Simulation summary

Crystal	Space group	System	Theory	Remark	Result
aluminum nitride (AlN)	-	Mg–Zn complex (MgAl–ZnAl), most stable geometry for each charge state	r2SCAN	the spin is unsure; not checked against measurements	relaxation volume (charge +1, Fermi level at the valence band top) 8.4 Å³; relaxation volume (charge +1, Fermi level at the conduction band bottom) 15.1 Å³; slope of the formation energy with tensile biaxial strain in the (001) plane (charge +1, Fermi level at the valence band top) -135 meV/%; slope of the formation energy with tensile strain under uniaxial stress along [100] (charge +1, Fermi level at the valence band top, minimum over orientations) -54 meV/%; slope of the formation energy with tensile strain under uniaxial stress along [100] (charge +1, Fermi level at the valence band top, maximum over orientations) -35 meV/%
rhodium interstitial in amorphous LaAlO₃	-	q = 0, mean over supercells	r²SCAN+rVV10 on r²SCAN geometries	not checked against measurements; a learned potential made the glass	barrier to migrate 10 Å from its lowest site 1.74 eV
adsorbed CH₃F on Hf/N-terminated HfN(100)	-	-	optB88-vdW//rev-vdW-DF2	the same calculation in rev-vdW-DF2 missed its lab check on binding energies	harmonic free energy of adsorption at 10 Pa (200 °C) 0.53 eV; harmonic free energy of adsorption at 10 Pa (300 °C) 0.74 eV; harmonic free energy of adsorption at 10 Pa (400 °C) 0.95 eV
Ta(110) (clean surface)	-	ordered monolayer of the phosphonic acid C6H7O3P (R-PO(OH)2 → RPO3H* + ½ H2, R = phenyl), 2-molecule cell, 3.72 molecules/nm²	BEEF-vdW on rev-vdW-DF2 geometries	this kind of calculation missed its lab check; such changes were mostly too negative; a ring has leant over, and binds through its carbons	change in work function on coating -0.88 eV
β-ZrF₄(100) + 1 ZrF₄ unit	-	reaction Zr* + F* + SiBr4(g) → ZrBr* + SiFBr3(g) at the added Zr atom (originally bonded to 6 F), cell area 1.54 nm²	ωB97M-V//r²SCAN+rVV10	not checked against measurements	reaction energy of the ligand's uptake -0.23 eV
polar Pca2₁ phase of ZrO₂ with 6.25 cat.% Ge and 6.25 cat.% Ce	-	cell and ions relaxed to zero stress, single Zr₂₈Ge₂Ce₂O₆₄ SQS cell, single-domain state, 1 along the long axis, 3 along P measured from the fluorite phase	r²SCAN+rVV10	not checked against measurements	piezoelectric constant d33,f of a clamped film (along c) -8.90 pm/V
an O vacancy with added H and F near the interface of orthorhombic Hf0.5Zr0.5O2(100) on amorphous SiO2	-	0.3 Å into the orthorhombic Hf0.5Zr0.5O2 from interface 1	HSE06	one site in one model	net spin moment (charge state +2) 0.00 μB
gallium(III) nitride (GaN)	-	Be–P complex (BeGa–PN), most stable geometry for each charge state	HSE06	not checked against measurements	transition level above valence band (0/-1) 1.17 eV; pressure coefficient of the transition level's height above the valence band (0/-1) 6 meV/GPa; pressure coefficient of the transition level's depth below the conduction band (0/-1) 32 meV/GPa
amorphous InGaZnO₄ bearing 6.9 OH groups per square nanometer	-	Cl atom (in BClHO; bonded to B; accepting an H bond from O) of the adsorbed product of the step O-BCl2* + H2O → O-BCl(OH)* + HCl (earlier: BCl3 binds at O-H and loses Cl as HCl), surface coverage 0.86 nm⁻²	r²SCAN on r²SCAN+rVV10 geometries	one small patch, and a learned potential made the glass; the surface is metastable, as it has a lower form; the product may have lower forms	Bader charge of Cl (ground state) -0.74 e; Bader charge of Cl (with the core hole, counting its charge) 0.04 e; adsorbate's gain of Bader electrons with the core hole (which overstates the charge transfer) 0.17
a-Si₃N₄ carrying 4.3 F and 4.3 NH per square nanometre	-	C atom (bonded to 3 H and N; one of 2 alike) of intact adsorbed HNMe2, surface coverage 0.86 nm⁻²	HSE06 ΔSCF on r²SCAN+rVV10 geometries	not checked against measurements; one small patch, and a learned potential made the glass; the surface is metastable, as it has a lower form	core-level C 1s binding-energy shift (relative to C bonded to 3 H and N in gaseous HNMe2) 0.14 eV
amorphous In-Ga-O with In:Ga = 2:1	-	O atom (bonded to 2 In and 1 Ga; 3.61 Å from the defect) at an O vacancy with one H 4.4 Å away (charge +1; as H on metal; the missing O was bonded to 1 In and 2 Ga; the metals nearest to the vacant site are Ga at 2.1 Å, Ga at 2.5 Å, In at 2.7 Å, In at 3.1 Å and Ga at 3.2 Å)	HSE06 on r²SCAN geometries	such values missed their lab check; a learned potential made the glass	quadrupole coupling C_Q of ¹⁷O 6.17 MHz
4H-silicon carbide	-	S–O complex (S(C)–Oᵢ), 4H polytype, charge +1, spin 1/2, on the quasi-cubic site of C, about C1 symmetry, nucleus: S with 4 Si at 2.17 to 2.30 Å, part of the defect, 5.59 Å from the atom with the most spin	PBEsol on HSE06 geometries	this charge is never the stable one; the isotropic part lacks core polarization	isotropic ³³S hyperfine coupling a 0.65 MHz; axial ³³S hyperfine coupling b (A∥ = a + 2b) 0.18 MHz
outward F diffusion at Mo₃Si(110) (Si-terminated)	-	θ_F = 10.3 nm⁻² (7 atoms/cell), least-bound atom, IS: lowest minimum at depth 2.15–4.3 Å, FS: lowest subsurface minimum at depth ≤ 2.15 Å, rest of the adlayer still adsorbed	BEEF-vdW on rescaled rev-vdW-DF2 geometries	not checked against measurements	overall barrier (without zero-point energy) 0.25 eV
indium(III) phosphide (InP)	F-43m	C_In substitutional defect at a 30° Shockley partial with In core, Burgers vector 1/6⟨112⟩, line along ⟨110⟩, glide plane (111), core structure: glide set, with its core atoms paired along the line, one defect per 16.7 Å of line	HSE06 on r²SCAN geometries	the same calculation in r2SCAN missed its lab check in Si; includes the potential of a charged line, which depends on the cell	binding energy to the dislocation (positive if they attract, Fermi level 0.83 eV above the valence band) 1.69 eV; binding energy to the dislocation (positive if they attract, Fermi level 1.33 eV above the valence band) 1.46 eV
the reaction SiHCl3* → SiHCl2* + Cl* on Si-terminated TaSi2(10-12) precovered with 7.9 CH3 per nm²	-	1.53 nm² cell	harmonic transition-state theory on rev-vdW-DF2	this method missed its lab check on clean surfaces' barriers; the layer has a lower arrangement that the search missed; the barrier may be too high, as the path starts above the reactants' lowest state; the surface itself rearranges; the layer rearranges into a higher form than its reference, and a lower one may exist; the barrier may be too low, as DFT didn't follow the whole path	log10 of the reaction probability per collision from the gas (300 °C, if the layer doesn't block it) -16.1
the reaction CH3NCH2* → CH3NCH* + H* on Al-terminated Ni2Al3(10-11)	-	-	harmonic transition-state theory on rev-vdW-DF2	this method missed its lab check on barriers	log10 of the forward rate constant in s⁻¹ (200 °C) 7.7; log10 of the forward rate constant in s⁻¹ (300 °C) 8.7; log10 of the forward rate constant in s⁻¹ (400 °C) 9.5; log10 of the backward rate constant in s⁻¹ (300 °C, per site at unit coverages) 6.6; log10 of the reaction probability per collision from the gas (300 °C) 0.0